Calculated properties

Compound	Case	Theory	Remark	Result
rearranged hydroxyl-terminated (OH) hexagonal La2O3(0001) slab in which Br atoms replace 7.5 OH groups per nm²	surface area of 1.20 nm² per cell	r2SCAN+rVV10	a rebuilt layer, which a real surface needn't reach; from a provisional projection	mean ICOHP of the intact back bonds to O before the modification (surface La bonded to 1 Br of the added atoms) -3.35 eV; mean ICOHP of the intact back bonds to O after the modification (surface La bonded to 1 Br of the added atoms) -3.65 eV
initially bare rutile SnO2(110), after adsorbing 0.8 HF per nm²	1.29 nm² cell	r2SCAN+rVV10	from a provisional projection; sensitive to the slab's thickness	mean ICOHP of the intact back bonds to O before the modification (surface Sn bonded to 1 F of the added atoms) -5.00 eV; mean ICOHP of the intact back bonds to O after the modification (surface Sn bonded to 1 F of the added atoms) -4.47 eV